Cl$_6$KPbV (P312, #149) | r²SCAN+U+rVV10 | potassium 3p occupation number per atom: 6.0 | occupied K 3p band centre relative to the VBM: -12.33 eV | lead 6s occupation number per atom: 2.0 | occupied Pb 6s band centre relative to the VBM: -6.38 eV | lead 6p occupation number per atom: 1.2 | vanadium 3d occupation number per atom: 3.4
C$_3$H$_6$N$_{10}$O (P2$_1$/c, #14) | r²SCAN+rVV10 | nitrogen 2p occupation number per atom: 3.3 | occupied N 2p band centre relative to the VBM: -5.41 eV
C$_3$H$_5$KN$_2$O$_5$ (Pnnm, #58) | r²SCAN+rVV10 | potassium 3p occupation number per atom: 6.0 | occupied K 3p band centre relative to the VBM: -11.14 eV | carbon 2p occupation number per atom: 1.8 | occupied C 2p band centre relative to the VBM: -6.11 eV | oxygen 2p occupation number per atom: 4.8 | occupied O 2p band centre relative to the VBM: -2.96 eV
C$_8$H$_6$O$_2$ (P2$_1$/c, #14) | r²SCAN+rVV10 | carbon 2p occupation number per atom: 2.7 | occupied C 2p band centre relative to the VBM: -4.84 eV | hydrogen 1s occupation number per atom: 0.7 | occupied H 1s band centre relative to the VBM: -5.73 eV | oxygen 2p occupation number per atom: 4.6 | occupied O 2p band centre relative to the VBM: -3.26 eV
CFe$_2$Ge$_2$Hf$_2$ (C2/m, #12) | r2SCAN | germanium 4p occupation number per atom: 3.1 | occupied Ge 4p band centre relative to E$_F$: -4.22 eV | carbon 2p occupation number per atom: 3.4 | occupied C 2p band centre relative to E$_F$: -4.61 eV
HfNiAl3 (Pnma) | r2SCAN | hafnium 5d occupation number per atom: 3.2 | occupied Hf 5d band centre relative to E$_F$: -2.09 eV | nickel 3d occupation number per atom: 8.9 | occupied Ni 3d band centre relative to E$_F$: -2.69 eV | aluminum 3p occupation number per atom: 2.3 | occupied Al 3p band centre relative to E$_F$: -3.76 eV
MoOs$_3$ (P6$_3$/mmc, #194) | r2SCAN | molybdenum 4d occupation number per atom: 5.2 | occupied Mo 4d band centre relative to E$_F$: -3.01 eV | osmium 5d occupation number per atom: 6.8 | occupied Os 5d band centre relative to E$_F$: -3.33 eV
Cu$_4$NiZn$_3$ (Immm, #71) | r2SCAN | nickel 3d occupation number per atom: 9.1 | occupied Ni 3d band centre relative to E$_F$: -1.70 eV | copper 3d occupation number per atom: 9.8 | occupied Cu 3d band centre relative to E$_F$: -3.25 eV | zinc 3d occupation number per atom: 10 | occupied Zn 3d band centre relative to E$_F$: -7.67 eV
LiTl3Se2 (C2/m) | r²SCAN+rVV10 | thallium 6s occupation number per atom: 1.7 | occupied Tl 6s band centre relative to the VBM: -4.72 eV | thallium 6p occupation number per atom: 1.1 | selenium 4p occupation number per atom: 4.7 | occupied Se 4p band centre relative to the VBM: -1.83 eV
Tl3YBi2Te6 (C2/m) | r²SCAN+rVV10 | bismuth 6p occupation number per atom: 2.5 | tellurium 5s occupation number per atom: 1.8 | occupied Te 5s band centre relative to the VBM: -10.84 eV | tellurium 5p occupation number per atom: 4.4 | occupied Te 5p band centre relative to the VBM: -2.29 eV
AgBr$_5$SbTl (C2/c, #15) | r²SCAN+rVV10 | thallium 6s occupation number per atom: 2.0 | occupied Tl 6s band centre relative to the VBM: -3.83 eV | thallium 6p occupation number per atom: 0.8 | silver 4d occupation number per atom: 9.9 | occupied Ag 4d band centre relative to the VBM: -2.34 eV | antimony 5s occupation number per atom: 2.0
RbKCdH4 (Cmcm) | r2SCAN | hydrogen 1s occupation number per atom: 1.6 | occupied H 1s band centre relative to the VBM: -1.39 eV